DFT results

Si(001)-(2×1):Br, neutral Bi atom on Si's site, 2.36 nm² surface cell by r2SCAN+rVV10 (remark: this method missed its lab check) -> segregation energy to the first (top) atomic layer from the 9th (negative = energetically favored) -0.54 eV, layer-9-to-layer-2 segregation energy, negative values favour segregation -0.26 eV, E_seg(9→3), inter-row site, negative = favourable -0.15 eV, E_seg(9→3), site below a dimer row, negative = favourable 0.03 eV, segregation energy from layer 9 to layer 4 (between dimer rows), negative if favorable -0.20 eV, ΔE(9→4) under a dimer row, negative when favorable 0.12 eV
clean diamond(001)-2×1, neutral As atom on C's site, 1.01 nm² cell by HSE06-D3(BJ)//r2SCAN+rVV10 (remark: r2SCAN+rVV10 missed its lab check; a carrier lies partly on the slab's underside; includes a rearrangement of the surface; its electronic state is in doubt; the reference's carrier lies at the surface, so it depends on that one's depth) -> segregation energy to the first (top) atomic layer from the 9th (negative = energetically favored) -8.76 eV, E_seg(9→3), site below a dimer row, negative = favourable -1.39 eV
2×1-reconstructed clean Si(001) surface at +3.0% biaxial in-plane strain, neutral In atom on Si's site, 2.51 nm² surface cell by HSE06-D3(BJ)//r2SCAN+rVV10 (remark: r2SCAN+rVV10 missed its lab check; a bare dimer is flat rather than buckled in some state; a structure isn't fully relaxed; its electronic state is in doubt; on this stretched face a flat dimer may be lower; the reference has a trapped carrier, so it depends on that one's depth) -> segregation energy to the first (top) atomic layer from the 9th (negative = energetically favored) -1.74 eV, E_seg(9→3), inter-row site, negative = favourable -0.85 eV, segregation energy from layer 9 to layer 4 (between dimer rows), negative if favorable -0.56 eV, E_seg, 9th → 6th layer (negative if favorable) -0.21 eV
2×1-reconstructed clean Ge(001) surface at −3.0% biaxial in-plane strain, neutral Pb atom on Ge's site, 1.20 nm² surface cell by rev-vdW-DF2//r2SCAN+rVV10 (remark: r2SCAN+rVV10 missed its lab check) -> segregation energy to the first (top) atomic layer from the 9th (negative = energetically favored) -1.34 eV, E_seg(9→3), inter-row site, negative = favourable -0.34 eV, segregation energy from layer 9 to layer 4 (between dimer rows), negative if favorable -0.16 eV, E_seg, 9th → 6th layer (negative if favorable) -0.09 eV